| Crystal | Space group | Case | Method | Remark | Result |
|---|---|---|---|---|---|
| V$_{12}$Al$_{3}$Ge | Pmmm, orthorhombic | Zn dopant on an Al site (Zn$_{\mathrm{Al}}$) (site 2 of 2), 1 in 6 | DFT-PBEsol | - | DOS within ~0.4 eV of E$_{F}$ 1.351 states/eV per atom |
| orthorhombic lanthanum manganese oxide | - | Cd dopant on a Mn site (Cd$_{\mathrm{Mn}}$), 1 in 8 | r2SCAN+rVV10 | - | substitution energy 2.64 eV |
| LaAg$_{2}$SnGe | I4mm, tetragonal | - | r2SCAN+D3(BJ) | - | DOS within ~0.4 eV of E$_{F}$ 0.260 states/eV per atom |
| La$_{2}$IrAu$_{3}$Ga$_{4}$ | P-4m2, tetragonal | - | BEEF-vdW | - | DOS within ~0.4 eV of E$_{F}$ 0.583 states/eV per atom |
| (100)-oriented La$_{3}$Pd surface | Pnma, orthorhombic | 3.6 Å film | HISS | - | WF 2.95 eV |
| Ta$_{2}$VMn$_{3}$ | P6$_{3}$/mmc, hexagonal | - | SevenNet-0 (machine-learned potential) | - | cell volume per atom 13.8 Å3/atom |
| CdHg$_{2}$S$_{3}$ | Cmc2$_{1}$, orthorhombic | - | DFT-HSE06 | - | calculated electronic band gap 1.00 eV |
| Ba$_{2}$LaNbO$_{6}$ | R-3, rhombohedral | Ti dopant on a Nb site (Ti$_{\mathrm{Nb}}$), 1 in 4 | DFT-PBEsol | - | total spin magnetic moment of the cell 0.999 Bohr magnetons; highest spin magnetic moment among all atomic sites 0.114 Bohr magnetons |
| irarsite (IrAsS) | P2$_{1}$3, cubic | - | DFT-PBEsol | - | G$_{H}$ 119.1 GPa; isotropic Young's modulus in the Voigt–Reuss–Hill (VRH) scheme 295.6 GPa; C11 404.2 GPa; C12 83.43 GPa; C44 97.38 GPa; Poisson's ratio (Voigt–Reuss–Hill average) 0.241 |
| Zr$_{2}$I$_{2}$BrCl | P1, triclinic | - | PET-OMat-S+D3(BJ) (machine-learned potential) | - | cell volume per atom 28.1 Å3/atom |
| Hf$_{2}$TiN | Immm, orthorhombic | - | DFT-r2SCAN | - | cell volume per atom 16.2 Å3/atom |
| Nb2Ni3Si | R-3m | neutral Ni-on-Nb antisite, 24-atom cell, from the pure elements | MS-B86bl | doubtful: it includes the strain energy of another functional's geometry | ΔE$_{f}$ 0.24 eV |
| VRhAs | - | (100)-cut slab, about 12 Å thick, with P for the outermost As | PBEsol+DMFT | - | largest persistent d-electron local moment in the paramagnet 1.045 Bohr magnetons; maximum equal-time d-shell moment 2.159 Bohr magnetons; quasiparticle mass enhancement factor m*/m$_{b}$ 1.702 |
| HfZr$_{2}$PdNiCuAl$_{3}$ | Pm, monoclinic | - | DFT-HSE06 | - | cell volume per atom 16.6 Å3/atom |
| MgO | Fm-3m | Au substituting for Mg, 1 in 16 | PBEsol+SOC | - | total spin magnetic moment of the cell 0.987 Bohr magnetons; highest spin magnetic moment among all atomic sites 0.491 Bohr magnetons; magnitude of the largest atomic orbital magnetic moment 0.310 Bohr magnetons |
| (100)-oriented PuPt$_{2}$Si$_{2}$ surface | P4/nmm, tetragonal | 6.3 Å film | DFT-r2SCAN | not the ground state | WF 4.10 eV |
| titanous chloride (TiCl$_{3}$) | - | 2D form | AM05 | - | WF 4.90 eV |
| MgY$_{2}$AlN | P4/mmm, tetragonal | neutral Mg on the Y site (Mg$_{\mathrm{Y}}$), 40-atom cell | DFT (LDA) | - | DOS within ~0.4 eV of E$_{F}$ 0.298 states/eV per atom |
| Sb$_{2}$S$_{2}$Te | R3m, rhombohedral | 2D form, 1 layer | HISS | doubtful | IP 5.47 eV |
| (100)-oriented YIrZn surface | Cmcm, orthorhombic | 4.1 Å film | DFT-r2SCAN | - | DOS within ~0.2 eV of E$_{F}$ 0.399 states/eV per atom |
| MgTaRuCo | F-43m, cubic | - | DFT-r2SCAN | - | DOS within ~0.4 eV of E$_{F}$ 0.232 states/eV per atom |
| (100)-oriented SrTaIr surface | P4/nmm, tetragonal | 11.3 Å film | DFT-r2SCAN | - | mean nearest-neighbour (NN) spacing 2.805 Å; film thickness t from the outermost nuclear positions 9.450 Å; smallest interatomic separation 2.436 Å |
| CaAuMgZnGa | C2, monoclinic | - | DFT-PBEsol | - | DOS within ~0.4 eV of E$_{F}$ 0.456 states/eV per atom; mixing enthalpy with respect to I4mm CaAuZn$_{2}$Ga and I4mm CaAuMg$_{2}$Ga -13.58 meV per atom |
| Ba$_{4}$SnGeO$_{8}$ | Pm, monoclinic | - | GAM | doubtful: it includes the strain energy of another functional's geometry | ΔE$_{f}$ -2.12 eV/atom |
| (110)-oriented NbW$_{4}$Mo surface | Amm2, orthorhombic | 7.8 Å film | DFT-HSE06 | doubtful: it includes the strain energy of another functional's geometry | γ$_{surf}$ 3.78 J m⁻² |
| (110)-oriented Sc$_{3}$Te$_{4}$ surface | C2/m, monoclinic | 7.8 Å film | DFT-PBEsol | - | WF 4.20 eV |
| Ti2GaN | P63/mmc | (10-10) surface, 7.7 Å film | DFT-PBEsol | - | γ$_{surf}$ 2.69 J m⁻² |
| TaSe$_{2}$H | R3m, rhombohedral | neutral Se monovacancy (V$_{\mathrm{Se}}$) (site 2 of 2), 28-atom cell, from the pure elements | HSE06+D3(BJ) | doubtful: it includes the strain energy of another functional's geometry | ΔE$_{f}$ 3.38 eV |
| (110)-oriented VNi$_{2}$Al surface | P4/mmm, tetragonal | 7.5 Å film | DFT-HSE06 | doubtful: the cells may be in different spin or electronic states, so their differences needn't come from the stated change | DOS within ~0.2 eV of E$_{F}$ 0.444 states/eV per atom |
| Ca$_{2}$BiAs | P4/mmm, tetragonal | Pb dopant on a Bi site (Pb$_{\mathrm{Bi}}$), 1 in 8 | DFT-r2SCAN | - | substitution energy 0.33 eV |
| SrZnC2N4 | P21/m | neutral Sr vacancy, 32-atom cell | DFT-HSE06 | doubtful | calculated widest DOS gap near the Fermi level E$_{F}$ 3.704 eV; total spin magnetic moment of the cell 2 Bohr magnetons |
| Sb$_{4}$Se$_{3}$ | C2/m, monoclinic | P dopant on a Se site (P$_{\mathrm{Se}}$) (site 3 of 3), 1 in 18 | r2SCAN+D3(BJ) | - | DOS within ~0.4 eV of E$_{F}$ 0.133 states/eV per atom |